CaCo2 [Fd-3m] was studied in DFT (r2SCAN), where its cell volume per atom equals 15.6 Å3/atom.

Within r2SCAN+U, Cs3NiO2(O2) [P21/c] is found to have a cell volume per atom of 25.6 Å3/atom.

Within r2SCAN+rVV10, the (010) surface plane of C49-TiSi2 is found to have a surface energy γ of 2.03 J/m2.

orthorhombic Co2 Si2 Ta1 V1 [Pmn21] was studied in DFT (r2SCAN) (remark: the magnetic order is undecided), where its net magnetic moment μ equals 0.00 Bohr magnetons per atom.

Within DFT (r2SCAN), the (100) surface plane of tetragonal Be6 Cu7 [P4/m] is found to have a work function Φ of 4.77 eV.

monoclinic S2 Se1 Te1 W2 [Pm] was studied in r2SCAN+rVV10, where its bulk modulus B equals 48 GPa.

trigonal Ga2 Pt1 Te7 V2 [P3m1] was studied in r2SCAN+D4, where its formation energy from the elements equals -0.45 eV/atom.

The (110) surface plane of cubic Co1 Te1 Ti1 [F-43m] (spin polarisation off) was studied in DFT (LDA), where its surface energy γ equals 0.86 J/m2.

rhombohedral As4 Ba1 Cs4 O12 Sr3 [R3] was studied in DFT (r2SCAN), where its ion-clamped dielectric constant (r²SCAN) equals 2.89.

Within DFT (r2SCAN), tetragonal Pd4 S1 [P-421c] (spin-orbit: if heavy) is found to have a ρ(300 K) for 8 nm × 8 nm wire (r2SCAN, SOC-corrected where applicable) of 66.5 μΩ-cm.

Within DFT (r2SCAN), the (100) surface plane of tetragonal Co2 Ga3 Mn5 V2 [I4mm] is found to have a surface energy γ of 1.82 J/m2.

tetragonal Nb2 Ti2 W2 Zn1 [I4mm] was studied in DFT (LDA), where its G equals 77 GPa and its modulus of elasticity equals 203 GPa.